Calculated properties

Compound & Method & Bulk modulus B0 [GPa] & lab value \\
\hline
zinc-blende cadmium sulphide & r²SCAN+rVV10 & 63 & CdS (greenockite, P63mc): bulk modulus 60.7 GPa (single crystal, 298 K, adiabatic, constant electric field) \\